Computed values

r2SCAN run on argentous fluoride (AgF) (space group #194) finished: density = 7.43 g/cm3, cohesive energy E_c = 3.03 eV atom⁻¹ [experiment: AgF (Fm-3m): density 7.076 g/cm³ (293 K); AgF (NaCl type, Fm-3m): cohesive energy 135.5 kcal/mol, or 2.938 eV per atom]
r2SCAN run on Al4PtRh2Ru (space group #123) finished: atomic volume = 13.4 Å³/atom
r²SCAN+rVV10 run on CdHgP4Si2 (space group #82) finished: B_0 = 87 GPa
r²SCAN+rVV10 run on AgAlNi4Zn4 (space group #83) finished: B_0 = 161 GPa
r²SCAN+rVV10 run on MgMo2Se6W (space group #15) finished: formation energy from the elements = -0.75 eV atom⁻¹
r2SCAN run on Sc4Si3 (space group #1) finished: density = 3.23 g/cm3, energy relative to competing phases = 56 meV atom⁻¹, cohesive energy E_c = 5.08 eV atom⁻¹, density of states at the Fermi level = 0.74 per eV per atom
r2SCAN run on Ca2In2N4Sr (space group #12) finished: formation energy from the elements = -0.64 eV atom⁻¹
r²SCAN+rVV10 run on CdCs2I6Sr (space group #87), (114) surface plane finished: γ_surf = 0.26 J/m^2
HSE06 run on vanadium(II) selenide (VSe) (space group #166) finished: computed min. direct gap = 2.74 eV
a test of r²SCAN+U's magnetic order (no splitting calculated) run on Cr2Nb3O12W (space group #109) finished: mean altermagnetic spin-splitting energy calculated with the HSE06 hybrid functional = 0.000 eV
r2SCAN run on HfSi3 (space group #139) finished: atomic volume = 15.5 Å³/atom
r2SCAN run on LaMo2N6Y (space group #15) finished: atomic volume = 16.2 Å³/atom